With RPBE//r2SCAN+rVV10, we obtain for the etch step (*O)SiF3 + FNO(g) → *ONO + SiF4(g) (FNO breaking the last Si-O back bond; once the site has reacted with 2 HF) on amorphous SiO2 with an areal fluorine density of 4.1 atoms/nm² (Si center with bond distances of 1.56, 1.57 and 1.57 Å to F and 1.60 Å to O before reaction, 1.60 Å bond cleaved, 1.45 nm² simulation cell) (remark: not checked against measurements; one patch of a glass that a learned potential made; one site of one small amorphous model; the surface is metastable, as it has a lower form) an adsorption energy E_ads before reaction (negative = exothermic) of -0.26 eV, a net energy change from isolated reactants to isolated products of -0.18 eV, a ΔE_rxn (separated reactants → separated products, best site found) of -0.34 eV and an E(adsorbed products) − E(separated reactants) of 0.69 eV. Calculations on the reaction AlCH3(g) + H* → AlH(CH3)* (insertion in a surface bond) at a surface C atom at a step's edge on H-covered 4H-SiC(0001) with bilayer steps (2.62 nm² cell) with ωB97M-V//r2SCAN+rVV10 with a CCSD(T) cluster correction (remark: not checked against measurements) yield an E_ads before reaction (negative = bound) of -0.23 eV and an E_rxn (product vs. separated reactants) of -1.27 eV. With RPBE//r2SCAN+rVV10, we obtain for the etch step (*Si)(*SiH)2SiBr + HBr(g) → (*SiH)2SiBr2 + *SiH (HBr breaking the Si-Si back bond) on Si(110) with a monolayer of H (one on each outermost Si atom) (A_cell = 1.25 nm²) (remark: not checked against measurements) an adsorption energy E_ads before reaction (negative = exothermic) of 0.02 eV and an energy of reaction (infinitely separated reactants to product) of -0.05 eV. With rev-vdW-DF2//r2SCAN+rVV10, we obtain for the reaction Si3H8(g) + H* → Si2H5* + SiH4(g) (exchange with a surface group; the molecule's Si atom gives one of its own H atoms to the leaving group, and takes the surface's) at a surface Ge atom on Ge(001)-2x1:H (in-plane supercell area 2.56 nm²) (remark: not checked against measurements) an E_ads before reaction (negative = bound) of -0.42 eV, an E(separated products) − E(separated reactants) of -0.54 eV, a reaction energy to the adsorbed product state, referenced to the separated reactants, before desorption of -0.70 eV and an E_des of the gaseous product of 0.17 eV. With r2SCAN+rVV10, we obtain for the ligand transfer O* + TaF5 → O-TaF4* + F*, which hands F to a top Mg atom (originally bonded to 5 O) on bare MgO(100) (1.41 nm² cell) (remark: not checked against measurements) an E_ads before reaction (negative = bound) of -3.35 eV and a product energy with respect to the separated reactants of -0.64 eV. Calculations on the reaction O-H* + SiH2I2 → O-SiH2I* + HI (first ligand exchange) on OH-covered a-InGaZnO4 with 6.9 OH sites per nm² (A_cell = 1.16 nm²) with rev-vdW-DF2//r2SCAN+rVV10 (remark: not checked against measurements; one patch of a glass that a learned potential made) yield an adsorption energy E_ads of the reactant (negative = exothermic) of -0.97 eV, a net energy change from isolated reactants to isolated products of -0.69 eV, a ΔE_rxn from separated reactants to products still adsorbed on the surface of -1.14 eV and a desorption energy E_des of the gaseous product of 0.45 eV. With HSE06-D3(BJ)//r2SCAN+rVV10, we obtain for the etch step *YCl + HCl(g) → *YCl-Cl + H (on 1 O) (HCl splitting its H-Cl bond; once the site has reacted with 1 HCl) on clean bixbyite Y2O3(111) surface (A_cell = 1.94 nm²) (remark: not checked against measurements) an adsorption energy E_ads before reaction (negative = exothermic) of -0.42 eV and an energy of reaction (infinitely separated reactants to product) of -1.75 eV. With rev-vdW-DF2//r2SCAN+rVV10, we obtain for the etch step (*N)SiF3 + HF(g) → *NH + SiF4(g) (HF breaking the last Si-N back bond; once the site has reacted with 2 HF) on amorphous Si3N4 with NH2 and NH surface densities of 4.3 and 4.3 nm⁻² (Si center with bond distances of 1.58, 1.58 and 1.58 Å to F and 1.67 Å to N before reaction, 1.67 Å bond cleaved, 1.16 nm² simulation cell) (remark: not checked against measurements; one patch of a glass that a learned potential made; one site of one small amorphous model; the surface is metastable, as it has a lower form) an adsorption energy E_ads before reaction (negative = exothermic) of -0.80 eV. With HSE06-D3(BJ)//r2SCAN+rVV10 with a ωB97M-V cluster correction, we obtain for the reaction SiCl4(g) → SiCl3* + Cl* (dissociative adsorption; SiCl3 goes to the Ge atom and Cl to the Sn atom) at neighbouring atoms of two dimers in one row (bare Ge and bare Sn) on otherwise H-terminated Ge(001)-(2×1) (in-plane supercell area 2.56 nm²) (remark: not checked against measurements) an E_ads before reaction (negative = bound) of -0.61 eV and an E_rxn (product vs. separated reactants) of -2.01 eV. Calculations on the reaction O-H* + InMe3 → O-InMe2* + CH4 (first ligand exchange) on amorphous Al2O3 with 7.2×10¹⁴ OH/cm² (in-plane supercell area 1.11 nm²) with HSE06-D3(BJ)//r2SCAN+rVV10 (remark: not checked against measurements; one patch of a glass that a learned potential made) yield an E_ads before reaction (negative = bound) of -1.29 eV, an E(separated products) − E(separated reactants) of -2.32 eV, a reaction energy to the adsorbed product state, referenced to the separated reactants, before desorption of -2.56 eV and an E_des of the gaseous product of 0.23 eV. With r2SCAN+rVV10, we obtain for the reaction N2H4 → NHNH2* + H* (dissociative adsorption) on anatase TiO2(101), bare (A_cell = 1.16 nm²) (remark: not checked against measurements) an adsorption energy E_ads of the reactant (negative = exothermic) of -1.47 eV, an energy change on forming the product from the separated reactants of -0.55 eV and a reaction energy referenced to the separated reactants, for the most favorable site found of -0.72 eV. With RPBE//r2SCAN+rVV10, we obtain for the reaction WCl5 → WCl4* + Cl* (dissociative adsorption) on clean W(110) (in-plane supercell area 1.13 nm²) (remark: not checked against measurements) an E_ads before reaction (negative = bound) of -3.55 eV, an E_rxn (product vs. separated reactants) of -3.56 eV and an energy of reaction from isolated reactants to product, at the best site identified of -4.14 eV.